{"compound": "Sr2Pb2Sb2O", "space_group": "I4mm", "method": "SevenNet-0 (machine-learned potential)", "remark": "doubtful: the cell and its end members may not have kept one structure", "mixing energy relative to Sr4Sb2O and Pb4Sb2O in the I4mm structure [meV atom⁻¹]": -49.26}